G0W0@ωB97X-D3(BJ)//ωB97X-D3(BJ) gives gaseous ClCO (name: chloroformyl radical) (remark: not checked against measurements) a binding energy of occupied level 1 (counted from the highest, with levels of like energy grouped) of 10.2 eV, a binding energy of occupied level 2 (counted from the highest, with levels of like energy grouped) of 12.8 eV, a binding energy of occupied level 3 (counted from the highest, with levels of like energy grouped) of 13.0 eV, a binding energy of occupied level 4 (counted from the highest, with levels of like energy grouped) of 15.4 eV, a binding energy of occupied level 5 (counted from the highest, with levels of like energy grouped) of 16.5 eV and a binding energy of occupied level 6 (counted from the highest, with levels of like energy grouped) of 17.0 eV.